Within DFT (LDA), the polar Pca2₁ phase of HfO₂ with 6.25 cat.% La and compensating vacancies on 1.56% of O sites (film orientation (111), biaxial strain +1%, one Hf₃₀La₂O₆₃ SQS, switching path: uniform, polar ↔ spacer layer swap) (remark: not checked against measurements) is found to have an energy of the reversed state relative to the start, with the dopants left in place of 26.4 meV per formula unit and a spontaneous polarization (half the charge switched along c) of 45.8 μC/cm².
Within DFT-PBEsol, the polar Pca2₁ phase of HfO₂ with 6.25 cat.% Gd and compensating vacancies on 1.56% of O sites (film orientation (111), biaxial strain -3%, one Hf₃₀Gd₂O₆₃ SQS, switching path: uniform, polar ↔ spacer layer swap) (remark: not checked against measurements) is found to have an energy of the reversed state relative to the start, with the dopants left in place of 20.5 meV per formula unit and a spontaneous polarization (half the charge switched along c) of 54.4 μC/cm².
HfO₂ (polar orthorhombic, Pca2_1) co-doped with La on 3.12% and Y on 3.12% of cation sites, with charge-compensating vacancies on 1.56% of the O sublattice (unstressed, a single quasi-random Hf₃₀LaYO₆₃ supercell, uniform P reversal in which polar and spacer layers trade places) was studied in DFT-PBEsol (remark: not checked against measurements), where its energy of the reversed state relative to the start, with the dopants left in place equals 17.8 meV per formula unit and its spontaneous polarization (half the charge switched along c) equals 48.6 μC/cm².
Within r2SCAN+rVV10, o-Hf₀.₅Zr₀.₅O₂ (Pca2_1) anion-doped with S on 1.56% of the anion sublattice (unstressed, a single quasi-random Hf₁₆Zr₁₆O₆₃S supercell, uniform P reversal in which polar and spacer layers trade places) (remark: not checked against measurements) is found to have an energy of the reversed state relative to the start, with the dopants left in place of 24.7 meV per formula unit and a spontaneous polarization (half the charge switched along c) of 53.2 μC/cm².
La,P-codoped polar orthorhombic Hf₀.₅Zr₀.₅O₂ (Pca2₁) with 6.25% La and 6.25% P on the cation sites (stress-free, single Hf₁₄Zr₁₄La₂P₂O₆₄ special quasirandom structure, collective polarization reversal through the nonpolar tetragonal intermediate) was studied in DFT-PBEsol (remark: not checked against measurements; the polar phase is strongly distorted; a more distorted form of the stress-free polar phase is lower), where its energy of the reversed state relative to the start, with the dopants left in place equals -8.0 meV per formula unit and its spontaneous polarization (half the charge switched along c) equals 34.3 μC/cm².
Within DFT-r2SCAN, polar orthorhombic (Pca21) ZrO2 with La on 3.12% of the cation sites and Cl on 1.56% of the anion sites (stress-free, one quasi-random Zr31LaO63Cl cell, uniform polarization reversal with the polar and spacer layers swapping roles) (remark: not checked against measurements) is found to have an energy of the reversed state relative to the start, with the dopants left in place of 28.0 meV per formula unit and a spontaneous polarization (half the charge switched along c) of 46.1 μC/cm².
Within r2SCAN+rVV10, Ge,Ce-codoped polar orthorhombic Hf₀.₅Zr₀.₅O₂ (Pca2₁) with 6.25% Ge and 6.25% Ce on the cation sites (unstressed, a single quasi-random Hf₁₄Zr₁₄Ge₂Ce₂O₆₄ supercell, uniform P reversal in which polar and spacer layers trade places) (remark: not checked against measurements) is found to have an energy of the reversed state relative to the start, with the dopants left in place of -8.3 meV per formula unit and a spontaneous polarization (half the charge switched along c) of 42.3 μC/cm².
Within DFT (LDA), the polar Pca2₁ phase of Hf₀.₅Zr₀.₅O₂ with 3.12 cat.% Ba and compensating vacancies on 1.56% of O sites (film orientation (111), biaxial strain +1%, one Zr₁₆Hf₁₅BaO₆₃ SQS, switching path: uniform, polar ↔ spacer layer swap) (remark: not checked against measurements) is found to have an energy of the reversed state relative to the start, with the dopants left in place of 24.1 meV per formula unit and a spontaneous polarization (half the charge switched along c) of 50.4 μC/cm².